With r2SCAN+rVV10 on r2SCAN geometries, we obtain for one impact of a neutral 50 eV Ar atom on reconstructed amorphous SiO₂ with F (vertical incidence, aimed 0.1 Å from the highest Si, line passing 0.89 Å from an F at z = +0.8 Å and 0.10 Å from an Si at z = −0.4 Å (z up from the top), slab 0 K) (remark: not checked against measurements; one trajectory, not a mean; a learned potential made the glass) a net energy change of the relaxed slab plus any departed species at rest, relative to the pristine slab and the free projectile of 6.05 eV. Calculations on one impact of a neutral 50 eV Ar atom on initially clean Si(100)-p(2×2) buckled-dimer surface with F at a coverage of 13.5 × 10¹⁴ cm⁻² (incident along the normal, on a line that passes 1.99 Å from F 0.9 Å above the top and 1.23 Å from F 0.2 Å below the top, slab at 0 K) with r2SCAN+rVV10 on r2SCAN geometries (remark: not checked against measurements; a longer run might end differently; one trajectory, not a mean) yield a permanent energy change from the Ar impact (relaxed slab with the Ar and any ejected species at rest, vs. untouched slab and free projectile) of 6.53 eV.